Simulation summary

| Compound | Space group | System | Theory | Remark | Result |
|---|---|---|---|---|---|
| Y3IrNi2Al3 | P-62m | (10-10) surface, 6.0 Å film | hybrid DFT (HSE06) | - | density of states within about 0.2 eV of the Fermi energy 0.535 states/eV per atom |
| UAu2 | P6/mmm | (10-10) surface, 16.6 Å film | rVV10 | not the ground state | density of states within about 0.2 eV of the Fermi energy 1.551 states/eV per atom; degree of spin polarisation around E$_{F}$ 71.63 %; highest spin moment of any atom 2.483 Bohr magnetons |
| Ti$_{4}$NiGaN$_{2}$ (11$\bar{2}$0) | P$\bar{6}$m2 | 5.9 Å film | DFT-LDA | - | density of states within about 0.2 eV of the Fermi energy 0.688 states/eV per atom |
| TiVAl$_{2}$ (100) | I4/mmm | 11.6 Å film | DFT-LDA | - | density of states within about 0.2 eV of the Fermi energy 0.779 states/eV per atom |
| TaCu$_{2}$Al | P4mm | - | HISS | - | density of states within about 0.2 eV of the Fermi energy 0.291 states/eV per atom; Fermi-surface average of v$_{F}$ 7.539 10⁵ m/s |
| Y$_{2}$Pd$_{2}$Au (100) | P4/mbm | 11.1 Å film | rMS-RPBEl | doubtful | density of states within about 0.2 eV of the Fermi energy 0.574 states/eV per atom |
| MnNi$_{3}$Ga$_{2}$ (10$\bar{1}$0) | P$\bar{3}$m1 | 3.5 Å film | DFT (r2SCAN) | - | density of states within about 0.2 eV of the Fermi energy 0.589 states/eV per atom; degree of spin polarisation around E$_{F}$ -50.38 %; highest spin moment of any atom 3.916 Bohr magnetons |
| BaPt$_{2}$Zn$_{2}$ (100) | I4/mmm | 10.8 Å film | DFT (r2SCAN) | doubtful | density of states within about 0.2 eV of the Fermi energy 0.310 states/eV per atom |
| ordered Ba$_{0.75}$Sr$_{0.25}$ (001) | Cmcm | 13.7 Å film | hybrid DFT (HSE06) | - | density of states within about 0.2 eV of the Fermi energy 1.113 states/eV per atom |
| NiAu$_{2}$Sb$_{6}$ (11$\bar{2}$0) | P$\bar{3}$1m | 10.2 Å film | DFT (PBEsol) | - | density of states within about 0.2 eV of the Fermi energy 0.475 states/eV per atom |
| Pd$_{6}$Sn$_{2}$Si | - | (10$\bar{1}$0)-cut slab, about 12 Å thick (on the ordered crystal's own axes), with Pt for the outermost Pd | hybrid DFT (HSE06) | - | density of states within about 0.2 eV of the Fermi energy 0.214 states/eV per atom |
| Cr (111) | Pm$\bar{3}$n | 4.2 Å film | DFT (r2SCAN) | doubtful | density of states within about 0.2 eV of the Fermi energy 0.689 states/eV per atom; degree of spin polarisation around E$_{F}$ -1.19 %; highest spin moment of any atom 3.607 Bohr magnetons |
| Y5AuTe4 | - | (001)-oriented film, about 9 Å thick (on the ordered crystal's own axes), with Sc for the outermost Y | DFT (r2SCAN) | - | density of states within about 0.2 eV of the Fermi energy 0.743 states/eV per atom |
| CuPtSb (110) | Cmce | 9.8 Å film | HSE12s | - | density of states within about 0.2 eV of the Fermi energy 0.347 states/eV per atom |
| Ni$_{5}$CuAl$_{4}$ (110) | P4/mmm | 8.1 Å film | hybrid DFT (HSE06) | doubtful | density of states within about 0.2 eV of the Fermi energy 0.345 states/eV per atom |
| Y$_{3}$Co$_{2}$Ni | P4/mmm | - | DFT (PBEsol) | - | density of states within about 0.2 eV of the Fermi energy 0.547 states/eV per atom; degree of spin polarisation around E$_{F}$ -0.08 %; Hill-averaged shear modulus G$_{H}$ 42.11 GPa; VRH Young's modulus 109.7 GPa; second-order elastic constant C$_{11}$ 160.5 GPa; second-order elastic constant C$_{12}$ 41.68 GPa |
| CaZn$_{2}$Si$_{2}$ | I4/mmm | - | hybrid DFT (HSE06) | - | density of states within about 0.2 eV of the Fermi energy 0.160 states/eV per atom |
| Ti$_{3}$TaRu$_{2}$ (110) | P4/mmm | 6.5 Å film | SOGGA | - | density of states within about 0.2 eV of the Fermi energy 0.841 states/eV per atom |
| CaAg$_{2}$In | - | (10$\bar{1}$0)-cut slab, about 8 Å thick (on the ordered crystal's own axes), with Cd for the outermost Ag | BEEF-vdW | - | density of states within about 0.2 eV of the Fermi energy 0.517 states/eV per atom |
| La$_{2}$H$_{5}$ (110) | I4$_{1}$/amd | 5.8 Å film | HISS | - | density of states within about 0.2 eV of the Fermi energy 0.261 states/eV per atom |
| Hf$_{3}$S$_{4}$Te$_{2}$ | C2/m | - | SG4 | - | density of states within about 0.2 eV of the Fermi energy 0.147 states/eV per atom |
| CuInO$_{3}$ | R3m | - | r2SCAN+D4 | - | density of states within about 0.2 eV of the Fermi energy 0.349 states/eV per atom |
| Fe$_{3}$Si (0001) | P6$_{3}$/mmc | 8.1 Å film | v2-sregTM | - | density of states within about 0.2 eV of the Fermi energy 0.688 states/eV per atom; degree of spin polarisation around E$_{F}$ -16.57 %; highest spin moment of any atom 2.216 Bohr magnetons |
| ScPdGa | - | (001)-cut slab, about 8 Å thick | DFT (PBEsol) | - | density of states within about 0.2 eV of the Fermi energy 0.768 states/eV per atom |
| TiTaMo2 | Cmcm | (110) surface, 10.3 Å film | SOGGA | - | density of states within about 0.2 eV of the Fermi energy 1.183 states/eV per atom |
| ScMoB$_{2}$ | Amm2 | - | MVS | - | density of states within about 0.2 eV of the Fermi energy 0.339 states/eV per atom; Fermi-surface average of v$_{F}$ 4.801 10⁵ m/s |
| Hf$_{2}$MnRh | - | (110)-cut slab, about 9 Å thick, with Fe for the outermost Mn | hybrid DFT (HSE06) | - | density of states within about 0.2 eV of the Fermi energy 0.302 states/eV per atom; degree of spin polarisation around E$_{F}$ -4.64 %; highest spin moment of any atom 2.165 Bohr magnetons |
| AgCu$_{8}$ (10$\bar{1}$1) | R$\bar{3}$ | 3.8 Å film | hybrid DFT (HSE06) | - | density of states within about 0.2 eV of the Fermi energy 0.241 states/eV per atom |
| Sr$_{2}$Ca$_{4}$La (11$\bar{2}$0) | P3m1 | 3.9 Å film | hybrid DFT (HSE06) | - | density of states within about 0.2 eV of the Fermi energy 1.393 states/eV per atom |
| MoSn$_{2}$O$_{6}$ (001) | P4$_{2}$/mnm | 19.4 Å film | DFT (r2SCAN) | - | density of states within about 0.2 eV of the Fermi energy 0.103 states/eV per atom; degree of spin polarisation around E$_{F}$ 56.46 %; highest spin moment of any atom 1.214 Bohr magnetons |
| MgScRhPd (110) | F$\bar{4}$3m | 8.9 Å film | optB86b-vdW | doubtful | density of states within about 0.2 eV of the Fermi energy 0.493 states/eV per atom |
| MgNiN (110) | P4/mmm | 6.6 Å film | DFT (r2SCAN) | - | density of states within about 0.2 eV of the Fermi energy 0.389 states/eV per atom; degree of spin polarisation around E$_{F}$ -8.40 %; highest spin moment of any atom 0.701 Bohr magnetons |